Formula & Space group & System & Functional & d$_{min}$(Rh–Rh) [Å] & Minimum Rh–Al nearest-neighbor distance [Å] & d$_{min}$(Al–Al) [Å] \\
\hline
Al & Fm-3m & randomly placed Rh atoms on Al sites, 2.9 per 100 lattice sites & GGA-PBEsol & 3.07 & 2.64 & 2.64 \\